Simulation summary

We ran r²SCAN+rVV10 on C13H11Cl2N3O3 (space group P21, no. 4) and found that its splitting of the top two valence bands is 0.00 eV. We ran r²SCAN on Zr4CSb2N (space group P-3m1, no. 164) and found that its mean Bader basin volume V_Bader of Zr is 13.9 Å3, its mean Bader basin volume V_Bader of C is 15.7 Å3, its mean Bader basin volume V_Bader of Sb is 28.7 Å3 and its mean Bader basin volume V_Bader of N is 13.3 Å3. We ran r²SCAN on V4AlSiC2 (space group P-6m2, no. 187) and found that its electric field gradient (EFG) V_zz at carbon nuclei is 0.04 ×10²¹ V/m² and its electric field gradient asymmetry η at the carbon nucleus is 0.00. We ran r²SCAN on CuAgIn4 (space group I4/mcm, no. 140) and found that its electronic density of states at the Fermi level N(E_F) is 0.33 per eV per atom.